Computed values

[B2GP-PLYP-D3(BJ)//ωB97X-D3(BJ)] the gas-phase dissociative ionization e⁻ + CF → C + F⁺ + 2 e⁻ (remark: not checked against measurements): thermodynamic threshold energy at 0 K = 22.96 eV